DFT results

RuBe in Pm-3m, #221
functional: DFT-PBE
calculated density: 8.47 g cm⁻³
decomposition energy (negative if stable): 81 meV atom⁻¹
cohesive energy (E_coh): 5.40 eV atom⁻¹
N(EF): 0.95 per eV per atom

SiPCl in P3m1
functional: r2SCAN+rVV10
calculated density: 2.32 g cm⁻³
decomposition energy (negative if stable): 17 meV atom⁻¹
cohesive energy (E_coh): 3.93 eV atom⁻¹

TiTc₂Al in Fm-3m, #225
functional: DFT-r2SCAN
calculated density: 7.83 g cm⁻³
cohesive energy (E_coh): 5.61 eV atom⁻¹
N(EF): 1.188 per eV per atom

zirconium(I) iodide in P4/nmm, #129
functional: r2SCAN+rVV10
calculated density: 5.84 g cm⁻³
decomposition energy (negative if stable): 296 meV atom⁻¹
cohesive energy (E_coh): 4.21 eV atom⁻¹
N(EF): 0.43 per eV per atom

KAgNiF₆ in F-43m, #216
functional: r2SCAN+U
calculated density: 4.44 g cm⁻³
decomposition energy (negative if stable): 126 meV atom⁻¹

ZrN₂ in I4/mcm, #140
functional: DFT-r2SCAN
calculated density: 6.57 g cm⁻³
decomposition energy (negative if stable): 456 meV atom⁻¹
cohesive energy (E_coh): 6.03 eV atom⁻¹
N(EF): 0.13 per eV per atom

Y₂SiI in P6₃/mmc, #194
functional: DFT-r2SCAN
calculated density: 4.87 g cm⁻³
decomposition energy (negative if stable): 41 meV atom⁻¹
cohesive energy (E_coh): 4.62 eV atom⁻¹
N(EF): 0.50 per eV per atom

BSeBr in Cc, #9
functional: r2SCAN+rVV10
calculated density: 3.71 g cm⁻³
decomposition energy (negative if stable): 56 meV atom⁻¹
cohesive energy (E_coh): 3.80 eV atom⁻¹